First-principles data

When CaAgSe2O6 [C2/c] is calculated with r2SCAN, the mean Bader basin volume (Ag) is 18.1 Å³, the mean Bader basin volume (Ca) is 12.3 Å³, the mean Bader basin volume (Se) is 15.0 Å³ and the mean Bader basin volume (O) is 15.3 Å³. When NaVNH3O3 [P6_3] is calculated with r2SCAN, the mean Bader basin volume (Na) is 8.4 Å³, the mean Bader basin volume (V) is 8.0 Å³, the mean Bader basin volume (O) is 18.5 Å³, the mean Bader basin volume (N) is 15.9 Å³ and the mean Bader basin volume (H) is 2.6 Å³. We ran r2SCAN on Zn4FeHf5 [P4/mmm] and found that its mean Bader basin volume (Hf) is 16.1 Å³, its mean Bader basin volume (Fe) is 18.1 Å³ and its mean Bader basin volume (Zn) is 18.7 Å³. When C17H15N7O [P-1] is calculated with r2SCAN+rVV10, the mean Bader basin volume (C) is 9.6 Å³, the mean Bader basin volume (H) is 5.6 Å³, the mean Bader basin volume (O) is 17.6 Å³ and the mean Bader basin volume (N) is 15.1 Å³. We ran r2SCAN on Ga2MgBa6 [Immm] and found that its mean Bader basin volume (Ba) is 43.1 Å³, its mean Bader basin volume (Mg) is 67.3 Å³ and its mean Bader basin volume (Ga) is 45.9 Å³. When NiSeO4 [Pmn2_1] is calculated with r2SCAN+U, the mean Bader basin volume (Ni) is 9.2 Å³, the mean Bader basin volume (Se) is 7.9 Å³ and the mean Bader basin volume (O) is 12.8 Å³. We ran r2SCAN+U on Fe2SmBaO5 [P4/mmm] and found that its mean Bader basin volume (Ba) is 21.8 Å³, its mean Bader basin volume (Sm) is 14.5 Å³, its mean Bader basin volume (Fe) is 9.4 Å³ and its mean Bader basin volume (O) is 12.6 Å³. When Ni6Zr3P5 [Pmmn] is calculated with r2SCAN, the mean Bader basin volume (Zr) is 13.0 Å³, the mean Bader basin volume (Ni) is 11.1 Å³ and the mean Bader basin volume (P) is 15.8 Å³. When RhNb2Ta [Ama2] is calculated with r2SCAN, the mean Bader basin volume (Ta) is 16.3 Å³, the mean Bader basin volume (Nb) is 15.3 Å³ and the mean Bader basin volume (Rh) is 21.2 Å³. When RuTiBaP2 [I-4m2] is calculated with r2SCAN, the mean Bader basin volume (Ba) is 25.6 Å³, the mean Bader basin volume (Ti) is 10.0 Å³, the mean Bader basin volume (Ru) is 19.5 Å³ and the mean Bader basin volume (P) is 23.8 Å³. We ran r2SCAN+rVV10 on K2TlSbI6 [R3] and found that its mean Bader basin volume (K) is 23.5 Å³, its mean Bader basin volume (Tl) is 32.2 Å³, its mean Bader basin volume (Sb) is 23.2 Å³ and its mean Bader basin volume (I) is 54.9 Å³. We ran r2SCAN on ordered LaIr2Sn0.5Si1.5 [P-4m2] and found that its mean Bader basin volume (La) is 19.7 Å³, its mean Bader basin volume (Ir) is 23.0 Å³, its mean Bader basin volume (Sn) is 16.7 Å³ and its mean Bader basin volume (Si) is 12.5 Å³. We ran r2SCAN on Al2Ni3La [P6/mmm] and found that its mean Bader basin volume (La) is 20.9 Å³, its mean Bader basin volume (Ni) is 18.9 Å³ and its mean Bader basin volume (Al) is 8.1 Å³. When ZnPt4La2As3 [P-4m2] is calculated with r2SCAN, the mean Bader basin volume (La) is 21.1 Å³, the mean Bader basin volume (Pt) is 21.8 Å³, the mean Bader basin volume (Zn) is 13.1 Å³ and the mean Bader basin volume (As) is 17.5 Å³. When NpBaLiSe3 [Cmcm] is calculated with r2SCAN+rVV10, the mean Bader basin volume (Li) is 3.5 Å³, the mean Bader basin volume (Ba) is 27.7 Å³, the mean Bader basin volume (Np) is 22.0 Å³ and the mean Bader basin volume (Se) is 37.1 Å³. When Mg2MnVN4 [Pmn21] is calculated with r2SCAN, the mean Bader basin volume (Mg) is 5.2 Å³, the mean Bader basin volume (Mn) is 9.9 Å³, the mean Bader basin volume (V) is 7.9 Å³ and the mean Bader basin volume (N) is 16.5 Å³. When TlNa2AsS4 [Pmn2_1] is calculated with r2SCAN+rVV10, the mean Bader basin volume (Na) is 9.9 Å³, the mean Bader basin volume (Tl) is 31.4 Å³, the mean Bader basin volume (As) is 14.2 Å³ and the mean Bader basin volume (S) is 33.2 Å³. When Ag3Sc3Ge2Si [P-62m] is calculated with r2SCAN, the mean Bader basin volume (Sc) is 11.8 Å³, the mean Bader basin volume (Ag) is 20.0 Å³, the mean Bader basin volume (Ge) is 24.2 Å³ and the mean Bader basin volume (Si) is 19.0 Å³. We ran r2SCAN on RbSb2PO12S2 [P-1] and found that its mean Bader basin volume (Rb) is 26.5 Å³, its mean Bader basin volume (Sb) is 17.8 Å³, its mean Bader basin volume (P) is 2.7 Å³, its mean Bader basin volume (S) is 3.6 Å³ and its mean Bader basin volume (O) is 15.9 Å³. When Fe6OF11 [Cm] is calculated with r2SCAN+U, the mean Bader basin volume (Fe) is 9.4 Å³, the mean Bader basin volume (O) is 14.4 Å³ and the mean Bader basin volume (F) is 13.2 Å³. When MgNi [Fd-3m] is calculated with r2SCAN, the mean Bader basin volume (Mg) is 7.4 Å³ and the mean Bader basin volume (Ni) is 22.1 Å³. When PtCoF6 [R-3] is calculated with r2SCAN+U, the mean Bader basin volume (Co) is 8.9 Å³, the mean Bader basin volume (Pt) is 12.2 Å³ and the mean Bader basin volume (F) is 12.9 Å³. We ran r2SCAN on Mg12Ag2Ga5 [C2/m] and found that its mean Bader basin volume (Mg) is 8.9 Å³, its mean Bader basin volume (Ag) is 46.6 Å³ and its mean Bader basin volume (Ga) is 36.6 Å³. We ran r2SCAN on In5IrSc6 [Immm] and found that its mean Bader basin volume (Sc) is 12.6 Å³, its mean Bader basin volume (Ir) is 32.3 Å³ and its mean Bader basin volume (In) is 29.4 Å³.